Calculated properties

With r2SCAN, we obtain for face-centered cubic thallium a formation energy of 0.02 eV atom⁻¹. With r2SCAN, we obtain for CrMn5Co2 [I4/mmm] a V$_{zz}$ at the Cr nucleus of 1.29 ×10²¹ V/m², an asymmetry parameter η of the Cr EFG tensor of 0.00, a modulus of the chromium nuclear quadrupole coupling e²Qq/h of 4.67 MHz, a max. NQR freq. (Cr) of 2.34 MHz, a V$_{zz}$ at the Co nucleus of 1.75 ×10²¹ V/m² and an asymmetry parameter η of the Co EFG tensor of 0.53. Calculations on the thallium lead hafnium sulfide Tl$_2$PbHfS$_4$ [C2/c] with r2SCAN+rVV10 yield a m* of holes at 5° from the normal to (100) of 0.25 m₀, a hole effective mass along [010] of 0.51 m₀ and a m$_h$ at 5° to [001] of 0.64 m₀. Calculations on intermetallic MoGaAl$_4$ [Cmc2$_1$] with r2SCAN yield a L* value of 79, a CIE 1976 a* coordinate of 1, a CIELAB b* of -4 and a C* (CIELAB color) of 5. With r2SCAN, we obtain for the calcium bismuth oxide Ca$_2$BiO$_4$ [Pbam] a visible transmittance T$_{vis}$ at a film thickness of 10 nm of 91 %, a hyperbolic bandwidth of 0.38 eV and a mean imaginary part of the interband dielectric function from 800 to 2500 nm of 0.00. With r2SCAN, we obtain for intermetallic Y$_3$Pd$_8$Ag [R3m] a bulk resistivity times mean free path along the axis where the product is largest of 20.6 ×10⁻¹⁶ Ω m². With r2SCAN, we obtain for intermetallic Zr$_2$RhZn$_{16}$ [R3m] a shear elastic modulus of 61.1 GPa, an E of 156 GPa, a negative ratio of transverse to axial strain of 0.28, a crystal density of 7.94 g/cm^3, a bulk modulus of elasticity of 116 GPa and an A$_U$ of 0.04. With r2SCAN shifted to the HSE06 gap, we obtain for the radium silver fluoride Ra$_2$AgF$_6$ [Cmce] a threshold energy for direct absorption of 1 per micrometer of 2.91 eV, a computed absorption onset relative to the band gap of 0.19 eV, a threshold energy for direct absorption of 10 per micrometer of 2.91 eV, an α at 589 nm (direct transitions only) of 0.00 per μm and an ideal PCE at 0.5 μm absorber thickness (direct transitions only) of 5.1 %. With r2SCAN shifted to the HSE06 gap, we obtain for Rb3TmNb2O8 [P-3m1] a refractive index for 589 nm light polarised normal to the c axis of 1.79 and an index of refraction along c at a wavelength of 589 nm of 1.85. Calculations on the potassium cobalt hafnium sulfide KCoHfS$_3$ [P2$_1$/m] with r2SCAN yield a computed E$_{gap}$ of 0.68 eV. Calculations on CsSb$_4$O$_6$I [P6/mmm] with r2SCAN+rVV10 yield a formation energy of -1.47 eV atom⁻¹. Calculations on the lanthanum palladium platinum silicide LaPdPt$_2$Si$_2$ [P$\bar{3}$m1] with r2SCAN yield a bulk resistivity times mean free path along the axis where the product is largest of 91.2 ×10⁻¹⁶ Ω m². With r2SCAN shifted to the HSE06 gap, we obtain for the sodium lithium scandium fluoride NaLiScF$_5$ [C2/c] a threshold energy for direct absorption of 1 per micrometer of 9.31 eV, a computed absorption onset relative to the band gap of 0.18 eV, a threshold energy for direct absorption of 10 per micrometer of 9.45 eV, an α at 589 nm (direct transitions only) of 0.00 per μm and an ideal PCE at 0.5 μm absorber thickness (direct transitions only) of 0.0 %. With r2SCAN, we obtain for CeCu4Al [Cmmm] a V/N of 15.8 Å^3/atom. Calculations on Sc$_6$Ge$_2$PSe$_3$ [C2/m] with r2SCAN yield a shear elastic modulus of 57.4 GPa, an E of 141 GPa, a negative ratio of transverse to axial strain of 0.22, a crystal density of 4.62 g/cm^3, a bulk modulus of elasticity of 85.2 GPa and an A$_U$ of 0.31. With r2SCAN+rVV10, we obtain for Te2BrCl [C2/m] a formation energy of -0.37 eV atom⁻¹. With r2SCAN, we obtain for Yb$_5$Si$_3$O$_{12}$S [P6$_3$/m] a density of states at the Fermi level with spin-orbit coupling of 0.93 per eV per atom. Calculations on Mg3PdGa3Si2 [P-62m] with r2SCAN yield a shear elastic modulus of 40.9 GPa, an E of 106 GPa, a negative ratio of transverse to axial strain of 0.29, a crystal density of 4.81 g/cm^3, a bulk modulus of elasticity of 84.8 GPa and an A$_U$ of 0.00. Calculations on intermetallic NiPd$_2$Pt [P4mm] with r2SCAN yield a volume-specific absorption cross-section σ$_{abs}$/V of a small sphere in H₂O (400–700 nm) of 15 μm²/μm³ and a volume-specific absorption cross-section σ$_{abs}$/V of a small sphere in H₂O (700–1350 nm) of 2.6 μm²/μm³. Calculations on BaAg$_2$SiSeS$_3$ [Cm] with r2SCAN yield a computed E$_g$^dir of 1.86 eV. With r2SCAN, we obtain for TiFe2Co [F-43m] a bare Drude plasma energy of 4.30 eV, a first (lowest) plasmon energy of 15.20 eV, a solar absorptance at zero transmittance of 42 %, a visible transmittance T$_{vis}$ at a film thickness of 10 nm of 16 % and a mean imaginary part of the interband dielectric function from 800 to 2500 nm of 30. Calculations on the francium rhodium oxide Fr$_2$RhO$_3$ [Cmcm] with r2SCAN+rVV10 shifted to the HSE06 gap yield a static index of refraction (electronic only) of 1.88, an optical dielectric constant of 3.52, a n(589 nm) of 2.24, a long-wavelength birefringence of 0.296, an optical birefringence at 589 nm of 1.231 and a threshold energy for direct absorption of 1 per micrometer of 2.07 eV. With r2SCAN, we obtain for the Mössbauer hyperfine parameters of 121Sb in Ca$_2$AcSbO$_6$ [Pc] a Sb IS vs. InSb of 8.19 mm/s, an eQV_zz(Sb) of 0.78 mm/s, a V$_{zz}$ at the Sb nucleus of -1.77 ×10²¹ V/m² and an asymmetry parameter η of the Sb EFG tensor of 0.77. Calculations on intermetallic Sr$_2$Ag$_3$Zn$_4$Sn [P$\bar{4}$m2] with r2SCAN yield an interband imaginary permittivity ε″ at 0.5 eV of 108, an interband imaginary permittivity ε″ at 0.75 eV of 57, an interband imaginary permittivity ε″ at 1 eV of 32, an interband imaginary permittivity ε″ at 1.25 eV of 29, an interband imaginary permittivity ε″ at 1.5 eV of 22 and an interband imaginary permittivity ε″ at 2 eV of 19.